Crystal & Symmetry & Method & Result \\
\hline
Ca2CuF6 (calcium copper fluoride) & Cmce & r2SCAN+U & heat of formation -3.47 eV atom⁻¹ \\
Hf2P (hafnium phosphide) & Pnnm & DFT-r2SCAN & D(EF) with spin-orbit interaction 0.52 per eV per atom; E_coh (SOC) 6.24 eV atom⁻¹ \\